Calculations on beta-lutetium pyrosilicate (+1.12% shear, axes [001] and [010]) with PBEsol yield a hole mass (harmonic mean over directions) of 2.723 m_e, an energy relative to the unstrained cell of 0.360 meV/atom and a shear stress of 0.823 GPa.